| crystal | case | method | remark | minimum Si(ads)-Si(surf) bond distance [Å] | max. Si-H bond length (adsorbate) [Å] | maximum Si-Si bond length within the adsorbate [Å] |
|---|---|---|---|---|---|---|
| SiH₃SiHSiH₃ on F-covered, Si-terminated TiSi₂(111) (C54 phase, F coverage 15.4 nm⁻²) | surface cell area 1.36 nm² | rev-vdW-DF2 | the surface itself rearranges; the layer rearranges into a lower form than its reference; the layer has a lower arrangement that the search missed; may include a further rebuilding of the surface | 2.36 | 1.50 | 2.36 |